Formula; Space group; Theory; Result
wurtzite cadmium selenide; P6_3mc; the study of doping limits (r2SCAN+rVV10, against HSE06's band edges); "n-type doping limit below the conduction-band bottom -0.858 eV; p-type doping limit above the valence-band top -0.22 eV"
GaSi3C3N; Pm; the study of doping limits (r2SCAN, against HSE06's band edges); "n-type doping limit below the conduction-band bottom 0.86 eV; p-type doping limit above the valence-band top 1.59 eV"
K2P; R-3m; the study of doping limits (r2SCAN+rVV10, against HSE06's band edges); "n-type doping limit below the conduction-band bottom -0.044 eV; p-type doping limit above the valence-band top -0.25 eV"
SnCdCu2Te3Se; Cm; the study of doping limits (r2SCAN+rVV10, against HSE06's band edges); "n-type doping limit below the conduction-band bottom 0.19 eV; p-type doping limit above the valence-band top -0.05 eV"
BeCd3Te4; P-43m; the study of doping limits (r2SCAN+rVV10, against HSE06's band edges); "n-type doping limit below the conduction-band bottom 0.39 eV; p-type doping limit above the valence-band top -0.40 eV"
Ga4Te5S; Pmm2; the study of doping limits (r2SCAN+rVV10, against HSE06's band edges); n-type doping limit below the conduction-band bottom 0.291 eV
Nd5LiS8; I-4; the study of doping limits (r2SCAN, against HSE06's band edges); "n-type doping limit below the conduction-band bottom -0.12 eV; p-type doping limit above the valence-band top 1.39 eV"
ZnCd3Te4; I-42m; the study of doping limits (r2SCAN, against HSE06's band edges); "n-type doping limit below the conduction-band bottom -0.25 eV; p-type doping limit above the valence-band top -0.32 eV"
defect chalcopyrite zinc aluminum selenide; -; the study of doping limits (r2SCAN, against HSE06's band edges); "n-type doping limit below the conduction-band bottom 0.41 eV; p-type doping limit above the valence-band top 0.88 eV; higher doping limit 0.88 eV"
K2Li2SnTe4; Fmm2; the study of doping limits (r2SCAN+rVV10, against HSE06's band edges); "n-type doping limit below the conduction-band bottom 0.522 eV; p-type doping limit above the valence-band top 0.48 eV"
holmium pyrogermanate pyrochlore; -; the study of doping limits (r2SCAN, against HSE06's band edges); "n-type doping limit below the conduction-band bottom 0.85 eV; p-type doping limit above the valence-band top 1.30 eV"
GeSiS3; P2_1/c; the study of doping limits (r2SCAN+rVV10, against HSE06's band edges); n-type doping limit below the conduction-band bottom 1.02 eV
ZnMg3S4; P-43m; the study of doping limits (r2SCAN, against HSE06's band edges); "n-type doping limit below the conduction-band bottom 0.00 eV; p-type doping limit above the valence-band top 0.40 eV"
CdMg2TeSe2; Cmc2_1; the study of doping limits (r2SCAN+rVV10, against HSE06's band edges); "n-type doping limit below the conduction-band bottom -0.08 eV; p-type doping limit above the valence-band top 0.13 eV"
kesterite SnBeCu2Se4; -; the study of doping limits (r2SCAN, against HSE06's band edges); "n-type doping limit below the conduction-band bottom 0.428 eV; p-type doping limit above the valence-band top 0.05 eV"
In2GeTe; I-42d; the study of doping limits (r2SCAN, against HSE06's band edges); "n-type doping limit below the conduction-band bottom -0.53 eV; p-type doping limit above the valence-band top 0.17 eV; higher doping limit 0.17 eV"